reaction Si2H6* → 2 SiH3* on Rh(111) precovered with 2.5 Me-amd per nm², 1.57 nm² cell, Me-amd: N,N'-dimethylacetamidinate / harmonic transition-state theory on RPBE//rev-vdW-DF2 (remark: it may split as it lands; the path may rise further; only an estimate, as no saddle converged; further bonds break past the saddle; the reactant is unbound in this method, so this means little) / log10 of the forward rate constant in s⁻¹ (200 °C): 8.6 / log10 of the forward rate constant in s⁻¹ (300 °C): 9.1 / log10 of the forward rate constant in s⁻¹ (400 °C): 9.5
SiI3_ads → SiI2_ads + I_ads on silicon-terminated Mo5Si3(110) / harmonic transition-state theory on rev-vdW-DF2 (remark: this method missed its lab check on barriers; the barrier may be too low, as DFT didn't follow the whole path; the saddle is mainly another motion than the bond's breaking) / log10 of the forward rate constant in s⁻¹ (200 °C): 12.3 / log10 of the forward rate constant in s⁻¹ (300 °C): 12.4 / log10 of the forward rate constant in s⁻¹ (400 °C): 12.4 / log10 of the backward rate constant in s⁻¹ (300 °C, per site at unit coverages): 4.6
the reaction HfCp2(NH)* → HfCp2N* + H* on Hf/N-terminated HfN(100) / harmonic transition-state theory on optB88-vdW//rev-vdW-DF2 (remark: the same calculation in rev-vdW-DF2 missed its lab check on barriers; an adsorbate's ring lies on the surface, and has nearly left its metal) / log10 of the forward rate constant in s⁻¹ (200 °C): -5.9 / log10 of the forward rate constant in s⁻¹ (300 °C): -2.7 / log10 of the forward rate constant in s⁻¹ (400 °C): -0.4 / log10 of the backward rate constant in s⁻¹ (300 °C, per site at unit coverages): -2.5
the reaction Ru(CH3)Cp(CO)2* → Ru(CH3)(CO)2* + (Cp)* on Ru(0001) precovered with 1.9 (Cp) per nm², 1.59 nm² cell / harmonic transition-state theory on r2SCAN+rVV10//rev-vdW-DF2 (remark: the same calculation in rev-vdW-DF2 missed its lab check on clean surfaces' barriers; only an estimate, as no saddle converged; may be too fast, as any rise to the separated fragments isn't counted) / log10 of the forward rate constant in s⁻¹ (200 °C): 8.3 / log10 of the forward rate constant in s⁻¹ (300 °C): 9.1 / log10 of the forward rate constant in s⁻¹ (400 °C): 9.7 / log10 of the reaction probability per collision from the gas (300 °C, if the layer doesn't block it): 0.0
dissociation SiH2I2* → SiH2I* + I* on the Ni-terminated δ-Ni2Si(100) surface (axis setting b < a < c) precovered with 22.9 Ni atoms per nm², 1.05 nm² surface supercell / harmonic transition-state theory on r2SCAN+rVV10//rev-vdW-DF2 (remark: the same calculation in rev-vdW-DF2 missed its lab check on clean surfaces' barriers; may include the slab's own magnetism; it may split as it lands; the saddle is mainly another motion than the bond's breaking; further bonds break past the saddle) / log10 of the forward rate constant in s⁻¹ (200 °C): 11.6 / log10 of the forward rate constant in s⁻¹ (300 °C): 11.8 / log10 of the forward rate constant in s⁻¹ (400 °C): 11.9
decomposition of surface-bound Al(CH3)F2 to surface-bound AlF2 and CH3 on aluminum-terminated Ni2Al3(10-11) / harmonic transition-state theory on RPBE//rev-vdW-DF2 / log10 of the forward rate constant in s⁻¹ (200 °C): 2.7 / log10 of the forward rate constant in s⁻¹ (300 °C): 4.4 / log10 of the forward rate constant in s⁻¹ (400 °C): 5.6 / log10 of the backward rate constant in s⁻¹ (300 °C, per site at unit coverages): 6.5 / log10 of the reaction probability per collision from the gas (300 °C): 0.0
reaction MoH2(EtCp)2* → MoH2(cyclo[C(CH2CH2)CHCHCHCH])(EtCp)* + H* on Mo(110) precovered with 9.1 CO per nm², 1.75 nm² surface supercell / harmonic transition-state theory on rev-vdW-DF2 (remark: this method missed its lab check on clean surfaces' barriers; an adsorbate's ring lies on the surface, and has nearly left its metal; an adsorbed state may be short-lived; the barrier may be far too high, as the path may not begin at the reactant's lowest pose; may be too fast, as any rise to the separated fragments isn't counted) / log10 of the forward rate constant in s⁻¹ (200 °C): -13.1 / log10 of the forward rate constant in s⁻¹ (300 °C): -8.7 / log10 of the forward rate constant in s⁻¹ (400 °C): -5.6
the reaction Co(tmeda)Cl2* → Co(CH3N(CH2)CH2CH2N(CH3)CH3)Cl2* + H* on Co/Si-terminated CoSi(100) precovered with 5.1 CH3 per nm², 1.56 nm² cell, tmeda: tetramethylethylenediamine / harmonic transition-state theory on RPBE//rev-vdW-DF2 (remark: the barrier may be too low, as DFT didn't follow the whole path; may be too fast, as any rise to the separated fragments isn't counted; the reactant is unbound in this method, so this means little) / log10 of the forward rate constant in s⁻¹ (200 °C): -2.1 / log10 of the forward rate constant in s⁻¹ (300 °C): 0.6 / log10 of the forward rate constant in s⁻¹ (400 °C): 2.6
Ir(acac)3* → Ir(acac)2* + acac* on Si-precovered Ir(111) (7.4 Si/nm²), 1.61 nm² cell, acac: acetylacetonate / harmonic transition-state theory on r2SCAN+rVV10//rev-vdW-DF2 (remark: the same calculation in rev-vdW-DF2 missed its lab check on clean surfaces' barriers; DFT didn't follow the whole path; may be too fast, as any rise to the separated fragments isn't counted) / log10 of the forward rate constant in s⁻¹ (200 °C): -1.8 / log10 of the forward rate constant in s⁻¹ (300 °C): 0.9 / log10 of the forward rate constant in s⁻¹ (400 °C): 2.9 / log10 of the reaction probability per collision from the gas (300 °C): 0.0
reaction AlH(Cp)* → AlH* + (Cp)* on Al/Ir-terminated IrAl(110) / harmonic transition-state theory on rev-vdW-DF2 (remark: this method missed its lab check on barriers; an adsorbate's ring lies on the surface, and has nearly left its metal; only an estimate, as no saddle converged) / log10 of the forward rate constant in s⁻¹ (200 °C): 5.6 / log10 of the forward rate constant in s⁻¹ (300 °C): 7.0 / log10 of the forward rate constant in s⁻¹ (400 °C): 8.0
HfSi(210) surface reaction SiH3OCH3* → SiH2OCH3* + H* (Si-terminated slab, cell edges b < c < a) / harmonic transition-state theory on r2SCAN+rVV10//rev-vdW-DF2 (remark: the same calculation in rev-vdW-DF2 missed its lab check on barriers) / log10 of the forward rate constant in s⁻¹ (200 °C): 12.0 / log10 of the forward rate constant in s⁻¹ (300 °C): 12.2 / log10 of the forward rate constant in s⁻¹ (400 °C): 12.4 / log10 of the backward rate constant in s⁻¹ (300 °C, per site at unit coverages): 11.6 / log10 of the reaction probability per collision from the gas (300 °C): 0.0
the reaction TaCp(CO)3* → Ta(CO)3* + (Cp)* on N-terminated ε-TaN(10-11) / harmonic transition-state theory on rev-vdW-DF2 (remark: this method missed its lab check on barriers) / log10 of the forward rate constant in s⁻¹ (200 °C): 11.2 / log10 of the forward rate constant in s⁻¹ (300 °C): 11.8 / log10 of the forward rate constant in s⁻¹ (400 °C): 12.2 / log10 of the backward rate constant in s⁻¹ (300 °C, per site at unit coverages): 8.4
the reaction SiHCl3* → SiCl3* + H* on Ru/Si-terminated CsCl-type RuSi(110) precovered with 16.5 Ru per nm², 0.97 nm² cell / harmonic transition-state theory on RPBE//rev-vdW-DF2 (remark: the program warned about an electronic state; an adsorbed state may be short-lived; it may split as it lands; the saddle is mainly another motion than the bond's breaking; may be too fast, as any rise to the separated fragments isn't counted; the reactant is unbound in this method, so this means little) / log10 of the forward rate constant in s⁻¹ (200 °C): 13.0 / log10 of the forward rate constant in s⁻¹ (300 °C): 12.9 / log10 of the forward rate constant in s⁻¹ (400 °C): 12.8
*NiCl2 + *H → *NiCl + *HCl on NiSi(010) (Ni/Si-terminated, cell axes b < a < c) / harmonic transition-state theory on r2SCAN+rVV10//rev-vdW-DF2 (remark: the same calculation in rev-vdW-DF2 missed its lab check on barriers; the surface itself rearranges) / log10 of the forward rate constant in s⁻¹ (200 °C, per site at unit coverages): -0.7 / log10 of the forward rate constant in s⁻¹ (300 °C, per site at unit coverages): 1.8 / log10 of the forward rate constant in s⁻¹ (400 °C, per site at unit coverages): 3.5 / log10 of the backward rate constant in s⁻¹ (300 °C, per site at unit coverages): 10.8
reaction Ru(tmm)(CO)3* → Ru(CO)3* + tmm* on Al/Ru-terminated RuAl(110), tmm: trimethylenemethane / harmonic transition-state theory on r2SCAN+rVV10//rev-vdW-DF2 (remark: the same calculation in rev-vdW-DF2 missed its lab check on barriers; a pose with a barely broken bond is lower; DFT didn't follow the whole path; the slab's lower magnetic state isn't used) / log10 of the forward rate constant in s⁻¹ (200 °C): 12.3 / log10 of the forward rate constant in s⁻¹ (300 °C): 12.3 / log10 of the forward rate constant in s⁻¹ (400 °C): 12.4
the reaction Al(C2H5)3I* → Al(C2H5)2I* + C2H5* on Al/Cu-terminated η2-CuAl(001) (axes b < c < a) / harmonic transition-state theory on optB88-vdW//rev-vdW-DF2 (remark: the same calculation in rev-vdW-DF2 missed its lab check on barriers) / log10 of the forward rate constant in s⁻¹ (200 °C): 9.6 / log10 of the forward rate constant in s⁻¹ (300 °C): 10.3 / log10 of the forward rate constant in s⁻¹ (400 °C): 10.7 / log10 of the backward rate constant in s⁻¹ (300 °C, per site at unit coverages): 3.4
reaction Al(iPr-amd)Cl2* → AlCl2* + iPr-amd* on Al/Cu-terminated θ-CuAl2(101), iPr-amd: N,N'-diisopropylacetamidinate / harmonic transition-state theory on RPBE//rev-vdW-DF2 (remark: the reactant is unbound in this method, so this means little) / log10 of the forward rate constant in s⁻¹ (200 °C): 0.3 / log10 of the forward rate constant in s⁻¹ (300 °C): 2.4 / log10 of the forward rate constant in s⁻¹ (400 °C): 4.0
reaction CH3N(CH2)CH3* → CH3N(CH)CH3* + H* on Al-terminated D023-ZrAl3(110) / harmonic transition-state theory on optB88-vdW//rev-vdW-DF2 (remark: the same calculation in rev-vdW-DF2 missed its lab check on barriers) / log10 of the forward rate constant in s⁻¹ (200 °C): -0.4 / log10 of the forward rate constant in s⁻¹ (300 °C): 2.0 / log10 of the forward rate constant in s⁻¹ (400 °C): 3.6 / log10 of the backward rate constant in s⁻¹ (300 °C, per site at unit coverages): 7.8
decomposition of surface-bound Ni(PF3)3 to surface-bound Ni(PF3)2 and PF3 on aluminum-terminated NiAl(100) / harmonic transition-state theory on rev-vdW-DF2 (remark: this method missed its lab check on barriers; only an estimate, as no saddle converged) / log10 of the forward rate constant in s⁻¹ (200 °C): 7.0 / log10 of the forward rate constant in s⁻¹ (300 °C): 8.2 / log10 of the forward rate constant in s⁻¹ (400 °C): 9.1 / log10 of the backward rate constant in s⁻¹ (300 °C, per site at unit coverages): -12.9
ZrBr4* + SiCl3* → ZrBr3* + SiBrCl3* over Si-terminated ZrSi2(021), with the axes ordered c < a < b / harmonic transition-state theory on r2SCAN+rVV10//rev-vdW-DF2 (remark: the same calculation in rev-vdW-DF2 missed its lab check on barriers; close to its periodic image, so may depend on the cell's size; only an estimate, as no saddle converged; further bonds break past the saddle) / log10 of the forward rate constant in s⁻¹ (200 °C, per site at unit coverages): -3.5 / log10 of the forward rate constant in s⁻¹ (300 °C, per site at unit coverages): -0.7 / log10 of the forward rate constant in s⁻¹ (400 °C, per site at unit coverages): 1.3 / log10 of the backward rate constant in s⁻¹ (300 °C, per site at unit coverages): 7.6
dissociation of adsorbed IrCl3 into adsorbed IrCl2 and adsorbed Cl on the Si-terminated (011) surface of IrSi (b < a < c setting) precovered with 12.7 H per nm², 1.57 nm² surface supercell / harmonic transition-state theory on r2SCAN+rVV10//rev-vdW-DF2 (remark: the same calculation in rev-vdW-DF2 missed its lab check on clean surfaces' barriers; it may split as it lands; the barrier may be too high, as the path starts above the reactants' lowest state; no saddle, and the path may rise further; may be too fast, as any rise to the separated fragments isn't counted) / log10 of the forward rate constant in s⁻¹ (200 °C): 2.8 / log10 of the forward rate constant in s⁻¹ (300 °C): 4.6 / log10 of the forward rate constant in s⁻¹ (400 °C): 5.9
reaction Ti(CH3CH(CH3)O)* + H* → Ti* + CH3CH(CH3)OH* on Si/Ti-terminated Ti5Si3(0001) / harmonic transition-state theory on RPBE//rev-vdW-DF2 (remark: the program warned about an electronic state; the saddle is only one stage's, and another may be higher; DFT didn't follow the whole path) / log10 of the forward rate constant in s⁻¹ (200 °C, per site at unit coverages): -12.3 / log10 of the forward rate constant in s⁻¹ (300 °C, per site at unit coverages): -7.8 / log10 of the forward rate constant in s⁻¹ (400 °C, per site at unit coverages): -4.6 / log10 of the backward rate constant in s⁻¹ (300 °C, per site at unit coverages): 11.6
reaction SiH4* + F* → SiH3* + HF* on Si-terminated MnP-type RhSi(011) (axes b < a < c) precovered with 10.1 F per nm², 1.58 nm² surface supercell / harmonic transition-state theory on optB88-vdW//rev-vdW-DF2 (remark: the same calculation in rev-vdW-DF2 missed its lab check on clean surfaces' barriers; the surface itself rearranges; the layer rearranges into a lower form than its reference; an adsorbed state may be short-lived; it may split as it lands; the layer has a lower arrangement that the search missed; the barrier may be too high, as the path starts above the reactants' lowest state; may include a further rebuilding of the surface) / log10 of the forward rate constant in s⁻¹ (200 °C, per site at unit coverages): -13.6 / log10 of the forward rate constant in s⁻¹ (300 °C, per site at unit coverages): -9.0 / log10 of the forward rate constant in s⁻¹ (400 °C, per site at unit coverages): -5.7
adsorbed MoBr4 reacting with adsorbed Si to give adsorbed MoBr3 plus adsorbed SiBr on the Si-terminated (110) surface of Mo3Si precovered with 8.9 Si per nm², 1.35 nm² surface supercell / harmonic transition-state theory on optB88-vdW//rev-vdW-DF2 (remark: the same calculation in rev-vdW-DF2 missed its lab check on clean surfaces' barriers; an adsorbed state may be short-lived; only an estimate, as no saddle converged; may be too fast, as any rise to the separated fragments isn't counted) / log10 of the forward rate constant in s⁻¹ (200 °C, per site at unit coverages): 6.1 / log10 of the forward rate constant in s⁻¹ (300 °C, per site at unit coverages): 7.2 / log10 of the forward rate constant in s⁻¹ (400 °C, per site at unit coverages): 8.1